Computed values

formula & space group & system & method & static permittivity, as AMSET was given it & polar phonon's effective energy [meV] \\
\hline
Cd3SeS2 & Fdd2 & - & phonons at Γ and the response to a field (r2SCAN+rVV10) & 9.3 & 33 \\
chalcopyrite zinc tin diarsenide & - & temperature: 300, bands: hse06, carriers: electrons, doping: 19 & phonons at Γ and the response to a field (r2SCAN) & 16.2 & 30 \\
Cu2CdGeSe2S2 & C2 & - & phonons at Γ and the response to a field (r2SCAN) & 12.5 & 25 \\
Mg2CdSe3 & Cmc21 & temperature: 900, bands: hse06, carriers: holes, doping: 19 & phonons at Γ and the response to a field (r2SCAN+rVV10) & 7.5 & 32 \\
AgIn2PSe2 & I-4m2 & - & phonons at Γ and the response to a field (r2SCAN+rVV10) & 12.0 & 27 \\
SrTiN2 & P4/nmm & - & phonons at Γ and the response to a field (r2SCAN) & 25.2 & 60 \\
Sr3Sn2O7 & Cmc2_1 & - & phonons at Γ and the response to a field (r2SCAN) & 15.8 & 55 \\
Na3P (trisodium phosphide) & P6_3/mmc & - & phonons at Γ and the response to a field (r2SCAN+rVV10) & 12.0 & 30 \\
rock salt potassium hydride & - & - & phonons at Γ and the response to a field (r2SCAN) & 7.1 & 99 \\
Zn2TeS & I-42d & temperature: 600, bands: hse06, carriers: electrons, doping: 19 & phonons at Γ and the response to a field (r2SCAN+rVV10) & 9.8 & 34 \\
monoclinic SrBiO3 & - & temperature: 300, bands: hse06, carriers: holes, doping: 19 & phonons at Γ and the response to a field (r2SCAN) & 30.6 & 44 \\
Mg(OH)F & Pnma & - & phonons at Γ and the response to a field (r2SCAN+rVV10) & 5.9 & 76 \\
Cu2InGaS4 & I-42m & - & phonons at Γ and the response to a field (r2SCAN) & 10.7 & 34 \\
Zn4SeS3 & I-42m & temperature: 900, bands: hse06, carriers: electrons, doping: 19 & phonons at Γ and the response to a field (r2SCAN) & 8.8 & 39 \\
Mg4TiN4 & Cmcm & temperature: 900, bands: hse06, carriers: holes, doping: 19 & phonons at Γ and the response to a field (r2SCAN) & 11.8 & 81 \\
hexagonal dilithium peroxide & P6_3/mmc & - & phonons at Γ and the response to a field (r2SCAN) & 8.6 & 73 \\